Computed values

| Compound | System | Theory | Remark | Reaction energy (from the separated reactants to the adsorbed products, with the surface annealed) [eV] |
|---|---|---|---|---|
| m-HfO2(-111) with surface hydroxyls present as bridging OH (2.3 nm⁻²) and terminal OH (2.3 nm⁻²) | reaction Hf(NEtMe)4 → Hf(NEtMe)3* + NEtMe* (with further changes of bonds; Hf(NEtMe)4 = tetrakis(ethylmethylamido)hafnium), A = 1.31 nm² per cell | r2SCAN+rVV10 | not checked against measurements; other bonds change too | -3.26 |